DFT results

HfSi5N8 (Pm) | PBE | electron band mass: 0.92 m_0
WZ GaAs, -0.75% uniaxial strain parallel to [11-20] | r²SCAN | electron band mass: 0.06 m_0 [measured: unstrained GaAs (zinc blende, F-43m): electron mass 0.067 m_e (0 K)]